P4/mmm MnAl(201) on top of P6/mmm Li3N(10-10) by r2SCAN+rVV10 with HSE06 band edges (remark: this method failed a lab check: a barrier's change between two metals on one substrate) → Φ_Bn 0.291 eV, Φ_Bp 1.72 eV
P-6m2 ZrTe(10-11) on P63mc ZnO(11-20) by r2SCAN+rVV10 with HSE06 band edges (remark: this method failed a lab check: a barrier's change between two metals on one substrate) → Φ_Bn -0.0857 eV, Φ_Bp 2.61 eV
Im-3m Nb(111) on top of P-3m1 La2O3(0001) by r2SCAN+rVV10 with HSE06 band edges (remark: this method failed a lab check: a barrier's change between two metals on one substrate) → Φ_Bn 1.29 eV, Φ_Bp 3.98 eV
P6_3/mmc Mg(0001) on top of P4mm PbTiO3(100) by r2SCAN+rVV10 with HSE06 band edges (remark: this method failed a lab check: a barrier's change between two metals on one substrate) → Φ_Bn 0.178 eV, Φ_Bp 2.68 eV
Sr/Si(100) by r2SCAN with HSE06 band edges → Φ_Bn 0.136 eV, Φ_Bp 0.983 eV
Fm-3m Cu(111) on Pmn21 Ag3PS4(100), fit 2 by r2SCAN+rVV10 with HSE06 band edges (remark: this method failed a lab check: a barrier's change between two metals on one substrate) → Φ_Bn 0.714 eV, Φ_Bp 1.58 eV
Mo(100)/single-layer TiS3 contact by r2SCAN+rVV10 with HSE06 band edges (remark: the sheet didn't stay whole; this method failed a lab check: a barrier's change between two contacts, against spectra) → Φ_Bn 0.00620 eV, Φ_Bp 1.11 eV
P6_3/mmc Ti(10-10) on top of C2/c CaGa4O7(100) by r2SCAN+rVV10 with HSE06 band edges (remark: this method failed a lab check: a barrier's change between two metals on one substrate) → Φ_Bn 0.119 eV, Φ_Bp 4.37 eV
Fm-3m Pd(100) on top of I4/mmm Ba2HfS4(001) by r2SCAN+rVV10 with HSE06 band edges (remark: this method failed a lab check: a barrier's change between two metals on one substrate) → Φ_Bn -0.162 eV, Φ_Bp 1.78 eV
Fm-3m NiSi2(111) on top of Cm AlGa3N4(010) [wurtzite (11-20)] by r2SCAN+rVV10 with HSE06 band edges (remark: this method failed a lab check: a barrier's change between two metals on one substrate) → Φ_Bn 1.12 eV, Φ_Bp 2.61 eV
P2_1/c MoO2(10-1) on top of F-43m InAs(110) by r2SCAN+rVV10 with HSE06 band edges (remark: this method failed a lab check: a barrier's change between two metals on one substrate) → Φ_Bn -0.326 eV, Φ_Bp 0.617 eV
Fm-3m Rh(100) on I-42d AgGaS2(101) by r2SCAN+rVV10 with HSE06 band edges (remark: this method failed a lab check: a barrier's change between two metals on one substrate) → Φ_Bn 0.955 eV, Φ_Bp 1.32 eV
NiSi2/InGaP2(001) by r2SCAN with HSE06 band edges (remark: this method failed a lab check: a barrier's change between two contacts on one III–V crystal; this method failed a lab check: a barrier's change between two nitrides or other such compounds on Si or Ge) → Φ_Bn 1.13 eV, Φ_Bp 0.608 eV
Pm-3m BaNbO3(100) on Pnnm CaCl2(010) by r2SCAN+rVV10 with HSE06 band edges (remark: this method failed a lab check: a barrier's change between two metals on one substrate) → Φ_Bn 1.76 eV, Φ_Bp 5.29 eV
α-FeSi2 on Ge(111) by r2SCAN with HSE06 band edges → Φ_Bn 0.705 eV, Φ_Bp -0.0519 eV
Pnma Pd3B(001) on top of Pnma NdRhO3(100) by r2SCAN+rVV10 with HSE06 band edges (remark: this method failed a lab check: a barrier's change between two metals on one substrate; 4f levels left out) → Φ_Bn 0.981 eV, Φ_Bp 1.28 eV
Fm-3m Ir(100) on Cmc21 SrBi2Ta2O9(100) by r2SCAN+rVV10 with HSE06 band edges (remark: this method failed a lab check: a barrier's change between two metals on one substrate) → Φ_Bn 0.922 eV, Φ_Bp 2.81 eV
P6_3/mmc MnAs(10-11) on top of P-3m1 ZrS2(0001) by r2SCAN+rVV10 with HSE06 band edges (remark: this method failed a lab check: a barrier's change between two metals on one substrate) → Φ_Bn 0.205 eV, Φ_Bp 1.47 eV
P63/mmc Mo2GaC(0001) on I-42d ZnSnP2(110) by r2SCAN+rVV10 with HSE06 band edges (remark: this method failed a lab check: a barrier's change between two metals on one substrate) → Φ_Bn 0.644 eV, Φ_Bp 1.07 eV
LaAlO3(11−20) (rhombohedral perovskite type) covered by Pb(001) by r2SCAN+rVV10 with HSE06 band edges → Φ_Bn 1.56 eV
Pnnm Zr2Se(100) on top of P4/n SrBr2(110) by r2SCAN+rVV10 with HSE06 band edges (remark: this method failed a lab check: a barrier's change between two metals on one substrate) → Φ_Bn 1.31 eV, Φ_Bp 4.20 eV
NbYO4 deposited on GaN by r2SCAN with hybrid band edges (remark: a learned potential made the glass; this method failed a lab check: barrier for electrons) → electron tunneling barrier 0.962 eV
Fm-3m HfB12(110) on top of C222_1 Y3TaO7(100), fit 2 by r2SCAN+rVV10 with HSE06 band edges (remark: this method failed a lab check: a barrier's change between two metals on one substrate) → Φ_Bn 1.36 eV, Φ_Bp 3.70 eV
Fm-3m Pt(111) on top of I4_1/amd ScVO4(101), fit 2 by r2SCAN+rVV10 with HSE06 band edges (remark: this method failed a lab check: a barrier's change between two metals on one substrate) → Φ_Bn 1.42 eV, Φ_Bp 2.72 eV
Pm-3m SrTl(110) on P61 In2Se3(10-10) by r2SCAN+rVV10 with HSE06 band edges (remark: this method failed a lab check: a barrier's change between two metals on one substrate) → Φ_Bn 0.183 eV, Φ_Bp 1.68 eV
NiSi2/SiGe(100) by r2SCAN with HSE06 band edges → Φ_Bn 0.791 eV, Φ_Bp 0.244 eV
Fm-3m Pd(100) on top of Fm-3m NaCl(100) by r2SCAN+rVV10 with HSE06 band edges (remark: this method failed a lab check: a barrier's change between two metals on one substrate) → Φ_Bn 2.47 eV, Φ_Bp 4.21 eV
P2_1/m HfTe3(001) on top of R-3 CaPdF6(01-12) by r2SCAN+rVV10 with HSE06 band edges (remark: this method failed a lab check: a barrier's change between two metals on one substrate) → Φ_Bn 0.671 eV, Φ_Bp 3.76 eV
Pm-3m NdZn(111) on top of P-3m1 BaMg2P2(0001) by r2SCAN+rVV10 with HSE06 band edges (remark: this method failed a lab check: a barrier's change between two metals on one substrate; 4f levels left out) → Φ_Bn 0.0558 eV, Φ_Bp 1.70 eV
SnO2(100) (rutile type) covered by Ag(111) by r2SCAN+rVV10 with HSE06 band edges → Φ_Bn -0.633 eV; vs lab value: Ag on SnO2: Schottky barrier for electrons = 0.65 eV (298 K, photoresponse)
Fm-3m LaMg3(100) on top of R-3m AgInO2(01-12) by r2SCAN+rVV10 with HSE06 band edges (remark: this method failed a lab check: a barrier's change between two metals on one substrate) → Φ_Bn -0.293 eV, Φ_Bp 1.91 eV
P6_3/mmc Ti3SiC2(0001) on top of R-3 La4Ti3O12(0001) by r2SCAN+rVV10 with HSE06 band edges (remark: this method failed a lab check: a barrier's change between two metals on one substrate) → Φ_Bn 0.318 eV, Φ_Bp 4.18 eV